At the PET-OMat-S (machine-learned potential) level, Cu₃S₃SbTe [Cm, monoclinic] shows an alloy formation enthalpy from the I-42m parent compounds Cu₃SbS₄ and Cu₃SbTe₄ of 21.53 meV per atom.